Calculated properties

At the r2SCAN level, Al$_{2}$Te$_{3}$ in Cc shows an average volume per atom of 32.5 Å³/atom.

At the r2SCAN level, Y2GaSi in P21/m shows a mean formation energy of a set of vacancies of 2.30 eV.

According to r2SCAN+rVV10, Ge$_{6}$O$_{8}$Si in F$\bar{4}$3m has a net magnetic moment μ of 0.00 μB per atom.

According to r2SCAN+rVV10, ClCs$_{2}$HO in P2$_{1}$/m has a net magnetic moment μ of 0.00 μB per atom.

At the r2SCAN level, Mg$_{3}$O$_{12}$Si$_{4}$ (102) in Cc (remark: perhaps lowered by a distortion) shows a surface energy γ of 1.40 J/m^2.

At the r2SCAN+rVV10 level, NaInSn2 in P212121 shows a rigidity modulus of 21 GPa and a Young's modulus E of 52 GPa.

At the r2SCAN level, Ca$_{2}$Pd$_{3}$ in Immm shows a net magnetic moment μ of 0.00 μB per atom.

At the r2SCAN+rVV10 level, Al1 Cl6 I3 in C2/c, no. 15 shows a net magnetic moment μ of 0.00 μB per atom.

According to the study of a defect (r2SCAN, against HSE06's band edges, with one trapped carrier's self-interaction removed), an Ag$_\text{Zn}$ center in MgO$_{8}$Zn$_{7}$ in P3m1 has a mid-gap defect formation energy in the most favourable chemical-potential limit of 2.07 eV.

At the HSE06 level, Ba$_{3}$Ho$_{4}$O$_{9}$ in R32 (remark: 4f levels left out) shows a calculated E$_{g}$ (direct) of 4.74 eV.

At the HSE06, as a correction to r2SCAN+rVV10 level, the (210) surface of BaSn3S4 in P21/m shows a HSE06-calculated ionization energy (IE) of 3.91 eV and an EA (HSE06) of 2.83 eV.

At the r2SCAN level, Nb$_{4}$SiZn (112) in P4/mcc shows a surface energy γ of 2.33 J/m^2.